Calculated properties

Calculations on interstitial S in the Rh(110) subsurface (S areal density 1.6 nm⁻², energetically preferred site between 2.15 and 4.3 Å deep) with rev-vdW-DF2 (remark: metastable, as a structure with a displaced host atom lies lower) yield a S height above the topmost atoms of the clean surface of -3.79 Å, a minimum S–Rh interatomic distance of 2.13 Å and a Bader charge on S of -0.12 e.